{"formula": "(101) surface of α-cristobalite SiO₂ with 4.9 Q³ silanols/nm²", "case": "band of the symmetric C-H stretch of CH3 bonded to O (2 modes per cell) at the reacting site after the step O-Hf(OMe)3* + H2O → O-Hf(OH)(OMe)2* + MeOH (earlier: Hf(OMe)4 monomer binds at O-H and loses OMe as MeOH), A_cell = 1.6 nm²", "xc": "GGA-PBEsol", "remark": "not checked against measurements; the product may have lower forms; rough, from few k-points", "infrared intensity (per cell, summed over both in-plane directions) [km/mol]": 95}